Simulation summary

LiH3S2 [C2/m, No. 12]; PBEsol+D3; highest zone-centre vibration of the computed cell: 2533 cm⁻¹
Sn3Ge4C3 [Cm, No. 8]; GGA-PBEsol; highest zone-centre vibration of the computed cell: 683.0 cm⁻¹
Zn2SnSiAsP3 [P1]; GGA-PBEsol; highest zone-centre vibration of the computed cell: 452.2 cm⁻¹; energy of mixing from Zn2SnSiAs4 and Zn2SnSiP4 in the I-4 structure: 3.069 meV/atom
Be6TeO5 [P31m, No. 157]; GGA-PBEsol; highest zone-centre vibration of the computed cell: 807.0 cm⁻¹